First-principles data

When interstitial H near the interface between nitrided SiO2 and the polar faces of 4H-SiC (4.9 Å into the 4H-SiC from interface 1, the Si face, (0001), of 4H-SiC against nitrided SiO2, bonded to 1 C + 1 Si at charge +1, bonded to 4 Si at charge -1) is calculated with TASK (remark: one site in one model; a metastable level in HSE06; the same calculation in HSE06 missed its lab check), the defect level (+1/0) above EV of 4H-SiC is 2.19 eV.